{"formula": "Zn₇Se₂Te₅", "sg": "Cm", "case": "antimony at the tellurium position (site 1 of 5), 1 in 15", "xc": "LDA", "remark": "doubtful: it includes the strain energy of another functional's geometry", "substitutional energy [eV]": 1.45}
{"formula": "Al₂Si₂O₇", "case": "(010) film, about 12 Å thick (on the ordered crystal's own axes), with In for the outermost Al", "xc": "HSEsol", "EA [eV]": 2.84}
{"formula": "MoPd₉Ag₂", "sg": "P4/mmm", "case": "neutral oxygen at an interstitial site, 24-atom cell", "xc": "BLYP", "D(E) averaged from about 0.4 eV below to about 0.4 eV above EF [states/eV per atom]": 0.828}
{"formula": "Ge₂Sb₄SeTe₇", "sg": "Pm", "xc": "HSE06", "calculated largest gap near EF [eV]": 0.237, "calculated occupied-unoccupied gap [eV]": 0.237}